| formula | space group | system | theory | remark | result |
|---|---|---|---|---|---|
| AgZr2Al | P4/mmm | - | r2SCAN | - | elastic stiffness coefficient c$_{13}$ 92.78 GPa; elastic stiffness coefficient c$_{33}$ 158.7 GPa; elastic stiffness coefficient c$_{44}$ 77.90 GPa; Hill-averaged Poisson ratio 0.322; isotropic aggregate V$_{P}$ 4.982 km s⁻¹; shear sound speed (polycrystalline) 2.554 km s⁻¹ |
| TaRhAu2 | P4/mmm | - | PBEsol | - | θ$_{D}$ from the mean sound velocity 232.1 K |
| SrAg2Al2 | I4/mmm | - | r2SCAN+rVV10 | doubtful: it includes the strain energy of another functional's geometry | ΔH$_{f}$ -0.24 eV per atom |
| W2S3Te | P3m1 | +1% uniaxial strain along [11-20] | r2SCAN+D3(BJ) | - | mean atomic volume 19.7 Å3/atom |